DFT results

Q: What does r2SCAN on r2SCAN+rVV10 geometries give for a surface O atom (bonded to 2 Hf; 0.4 Å below the surface's top heavy atom; one of 2 alike) of bare amorphous HfO2 (remark: one small patch, and a learned potential made the glass)?
A: The ground-state partial charge on O from Bader analysis is -1.25 e and the QTAIM charge of O in the presence of the core hole, including the hole's charge is -0.72 e.

Q: What does r²SCAN give for a hafnium–phosphorus defect pair (HfSi–PSi) in alpha-quartz silica (charge +1)?
A: The Bader partial charge q on one oxygen atom lying 0.6 Å from the defect center is -1.45 e, the Bader partial charge q on one oxygen atom lying 2.3 Å from the defect center is -1.58 e, the O QTAIM charge (single atom, 2.6 Å from the defect centre, lower-valued of 2 site types there) is -1.57 e, the q_Bader(O) for one atom 2.6 Å from the defect center (higher of 2 distinct values at this distance) is -1.42 e, the O QTAIM charge (single atom, 2.9 Å from the defect centre, lower-valued of 2 site types there) is -1.58 e and the q_Bader(O) for one atom 2.9 Å from the defect center (higher of 2 distinct values at this distance) is -1.42 e.